Simulation summary

formula, space group, system, method, remark, result
MgSnP2, I-42d, pair: Mg Sn, "PET-MAD, in a cluster expansion on structures that the potential relaxed and DFT didn't", -, disordering temperature from a cluster expansion fitted to a machine-learning potential 1430 K; temperature at which the structure becomes fully disordered in a cluster expansion trained on machine-learning potential energies 1480 K; fraction of antisite defects at 1000 K (ML potential cluster expansion) 0.1 %; E_ord (MLIP-CE) 78 meV per atom
ScInSn, "Cmcm, orthorhombic", pair: In Sn, "PET-MAD, in a cluster expansion on structures that the potential relaxed and DFT didn't", -, disordering temperature from a cluster expansion fitted to a machine-learning potential 740 K; fraction of antisite defects at 1000 K (ML potential cluster expansion) 25.9 %; E_ord (MLIP-CE) 30 meV per atom
Sc3Ga, P63/mmc, -, "PET-OMATPES, in a cluster expansion on structures that the potential relaxed and DFT didn't", -, disordering temperature from a cluster expansion fitted to a machine-learning potential 2640 K; temperature at which the structure becomes fully disordered in a cluster expansion trained on machine-learning potential energies 2860 K; fraction of antisite defects at 1000 K (ML potential cluster expansion) 0.0 %; E_ord (MLIP-CE) 144 meV per atom
Cu2HgSiSeS3, "Cm, monoclinic", pair: Cu Hg, "PET-MAD, in a cluster expansion on structures that the potential relaxed and DFT didn't", -, disordering temperature from a cluster expansion fitted to a machine-learning potential 1310 K; fraction of antisite defects at 1000 K (ML potential cluster expansion) 15.2 %; E_ord (MLIP-CE) 27 meV per atom
BaPd3Cu2, "P6/mmm, hexagonal", pair: Cu Pd, "PET-MAD, in a cluster expansion on structures that the potential relaxed and DFT didn't", -, disordering temperature from a cluster expansion fitted to a machine-learning potential 1030 K; fraction of antisite defects at 1000 K (ML potential cluster expansion) 22.9 %; E_ord (MLIP-CE) 57 meV per atom
CuGa3As2Te2, "P-4m2, tetragonal", pair: Cu Ga, "PET-MAD, in a cluster expansion on structures that the potential relaxed and DFT didn't", -, disordering temperature from a cluster expansion fitted to a machine-learning potential 3390 K; fraction of antisite defects at 1000 K (ML potential cluster expansion) 1.0 %; E_ord (MLIP-CE) 109 meV per atom
FeZn2, "I4/mmm, tetragonal", pair: Fe Zn, "PET-OMATPES, in a cluster expansion on structures that the potential relaxed and DFT didn't", -, disordering temperature from a cluster expansion fitted to a machine-learning potential 820 K; temperature at which the structure becomes fully disordered in a cluster expansion trained on machine-learning potential energies 840 K; fraction of antisite defects at 1000 K (ML potential cluster expansion) 66.7 %; E_ord (MLIP-CE) 45 meV per atom
Fe5Ga2Si, "I4/mmm, tetragonal", pair: Ga Si, "PET-OMATPES, in a cluster expansion on structures that the potential relaxed and DFT didn't", -, disordering temperature from a cluster expansion fitted to a machine-learning potential 1140 K; fraction of antisite defects at 1000 K (ML potential cluster expansion) 22.2 %; E_ord (MLIP-CE) 24 meV per atom
L21 Co2TiSi, -, pair: Si Ti, "PET-OMATPES, in a cluster expansion on structures that the potential relaxed and DFT didn't", or higher, disordering temperature from a cluster expansion fitted to a machine-learning potential 4000 K; temperature at which the structure becomes fully disordered in a cluster expansion trained on machine-learning potential energies 4000 K